DFT results

At the DFT (r2SCAN) level, the neutral S vacancy (V$_{\mathrm{S}}$) (site 1 of 4) in Pb$_{4}$SnS$_{4}$Se in Cm (30 atoms per supercell) shows a mean outward relaxation of the nearest neighbours around the defect of -0.082 Å and a maximum host-atom displacement of 0.237 Å.
According to DFT (r2SCAN), the neutral P vacancy (V$_{\mathrm{P}}$) (site 4 of 6) in Ga$_{4}$NP$_{3}$ in Cm (32 atoms per supercell) has a mean outward relaxation of the nearest neighbours around the defect of -0.172 Å and a maximum host-atom displacement of 0.538 Å.
According to DFT (r2SCAN), a neutral S-on-Pb antisite defect (S$_{\mathrm{Pb}}$) in magnesium lead sulfide MgPb$_{2}$S$_{3}$ in Immm (30 atoms per supercell) has a mean outward relaxation of the nearest neighbours around the defect of -0.051 Å and a maximum host-atom displacement of 0.568 Å.
At the DFT (r2SCAN) level, a neutral Ga-on-P antisite defect (Ga$_{\mathrm{P}}$) (site 2 of 3) in indium gallium phosphide InGa$_{5}$P$_{6}$ in P-4m2 (24 atoms per supercell) shows a mean outward relaxation of the nearest neighbours around the defect of 0.073 Å and a maximum host-atom displacement of 0.123 Å.
According to DFT (r2SCAN), the neutral Cu vacancy (V$_{\mathrm{Cu}}$) (13-fold site) in Hf-Ti-Cu compound HfTi$_{3}$Cu$_{2}$ in P4mm (24 atoms per supercell) has a mean outward relaxation of the nearest neighbours around the defect of -0.029 Å and a maximum host-atom displacement of 0.094 Å.
According to DFT (r2SCAN), the neutral Ga vacancy (V$_{\mathrm{Ga}}$) in zirconium gallium antimonide Zr$_{10}$Ga$_{3}$Sb$_{3}$ in P-62m (32 atoms per supercell) has a mean outward relaxation of the nearest neighbours around the defect of 0.015 Å and a maximum host-atom displacement of 0.333 Å.
At the DFT (r2SCAN) level, a neutral Zr vacancy in Zr3NO in R-3 (30-atom cell) shows a mean outward relaxation of the nearest neighbours around the defect of 0.127 Å and a maximum host-atom displacement of 0.209 Å.
According to DFT (r2SCAN), a neutral Pt-on-Ag antisite in PtAu4Ag in Cmmm (36-atom cell) has a mean outward relaxation of the nearest neighbours around the defect of -0.014 Å and a maximum host-atom displacement of 0.035 Å.
According to DFT (r2SCAN), a neutral As-on-Sb antisite defect (As$_{\mathrm{Sb}}$) in Ga$_{3}$As$_{2}$Sb in P-4m2 (24 atoms per supercell) has a mean outward relaxation of the nearest neighbours around the defect of -0.124 Å and a maximum host-atom displacement of 0.127 Å.
At the DFT (r2SCAN) level, a neutral Cu-on-Ag antisite defect (Cu$_{\mathrm{Ag}}$) (12-fold site) in Ag-Cu compound AgCu$_{2}$ in C2/m (36 atoms per supercell) shows a mean outward relaxation of the nearest neighbours around the defect of -0.035 Å and a maximum host-atom displacement of 0.067 Å.
According to DFT (r2SCAN), a neutral Zn-on-P antisite defect (Zn$_{\mathrm{P}}$) in SrCaZnPAs in Cmc2$_{1}$ (30 atoms per supercell) has a mean outward relaxation of the nearest neighbours around the defect of 0.049 Å and a maximum host-atom displacement of 0.151 Å.
At the DFT (r2SCAN) level, a neutral Sr-on-Ca antisite defect (Sr$_{\mathrm{Ca}}$) (site 2 of 3) in Sr-Ca-Ag compound SrCa$_{5}$Ag$_{6}$ in P2/m (24 atoms per supercell) shows a mean outward relaxation of the nearest neighbours around the defect of 0.052 Å and a maximum host-atom displacement of 0.101 Å.
According to DFT (r2SCAN), a neutral Bi-on-Pd antisite defect (Bi$_{\mathrm{Pd}}$) (site 2 of 5) in Zr-Pd-Bi compound ZrPd$_{14}$Bi in P4/mmm (32 atoms per supercell) has a mean outward relaxation of the nearest neighbours around the defect of 0.035 Å and a maximum host-atom displacement of 0.050 Å.
According to DFT (r2SCAN), the neutral Ti vacancy (V$_{\mathrm{Ti}}$) in Ti-Rh-Co compound TiRhCo$_{2}$ in P4/mmm (32 atoms per supercell) has a mean outward relaxation of the nearest neighbours around the defect of -0.070 Å and a maximum host-atom displacement of 0.082 Å.
According to r2SCAN+D3(BJ), a neutral Se vacancy (site 2 of 8) in TaTi2SnSe8 in P3m1 (36-atom cell) has a mean outward relaxation of the nearest neighbours around the defect of -0.061 Å and a maximum host-atom displacement of 0.649 Å.
At the DFT (r2SCAN) level, the neutral Rb vacancy (V$_{\mathrm{Rb}}$) in rubidium potassium manganese fluoride RbKMnF$_{6}$ in F-43m (36 atoms per supercell) shows a mean outward relaxation of the nearest neighbours around the defect of 0.044 Å and a maximum host-atom displacement of 0.049 Å.
At the DFT (r2SCAN) level, the neutral Pd vacancy (V$_{\mathrm{Pd}}$) (site 3 of 3) in La$_{2}$Pd$_{4}$As$_{3}$P in P-4m2 (40 atoms per supercell) shows a mean outward relaxation of the nearest neighbours around the defect of -0.087 Å and a maximum host-atom displacement of 0.202 Å.
According to DFT (r2SCAN), the neutral Ca vacancy (V$_{\mathrm{Ca}}$) in Ca-Mg-La compound CaMg$_{6}$La in P-6m2 (48 atoms per supercell) has a mean outward relaxation of the nearest neighbours around the defect of -0.197 Å and a maximum host-atom displacement of 0.620 Å.
At the r2SCAN+rVV10 level, the neutral S vacancy (V$_{\mathrm{S}}$) (site 10 of 10) in hafnium tin platinum sulfide HfSn$_{2}$Pt$_{2}$S$_{10}$ in P3m1 (45 atoms per supercell) shows a mean outward relaxation of the nearest neighbours around the defect of 0.298 Å and a maximum host-atom displacement of 0.320 Å.
At the DFT (r2SCAN) level, the neutral W vacancy (V$_{\mathrm{W}}$) (site 3 of 3) in W-Mo compound W$_{3}$Mo in I4/mmm (32 atoms per supercell) shows a mean outward relaxation of the nearest neighbours around the defect of -0.026 Å and a maximum host-atom displacement of 0.039 Å.
According to DFT (r2SCAN), the neutral Mn vacancy (V$_{\mathrm{Mn}}$) in Mn-Fe-Pt-Ni compound Mn$_{2}$FePt$_{2}$Ni$_{7}$ in Cmmm (24 atoms per supercell) has a mean outward relaxation of the nearest neighbours around the defect of -0.035 Å and a maximum host-atom displacement of 0.059 Å.
At the DFT (r2SCAN) level, the neutral Au vacancy (V$_{\mathrm{Au}}$) in Mg-Au-Zn compound Mg$_{3}$Au$_{2}$Zn in P4/mmm (24 atoms per supercell) shows a mean outward relaxation of the nearest neighbours around the defect of -0.022 Å and a maximum host-atom displacement of 0.087 Å.
At the DFT (r2SCAN) level, a neutral N vacancy defect (site 3 of 8) in monoclinic InGaAl2N4 in Pm (32-atom cell) shows a mean outward relaxation of the nearest neighbours around the defect of -0.014 Å and a maximum host-atom displacement of 0.165 Å.
According to DFT (r2SCAN), a neutral As-on-B antisite defect (As$_{\mathrm{B}}$) (site 2 of 4) in InAl$_{3}$B$_{4}$As$_{8}$ in Cm (48 atoms per supercell) has a mean outward relaxation of the nearest neighbours around the defect of 0.331 Å and a maximum host-atom displacement of 0.386 Å.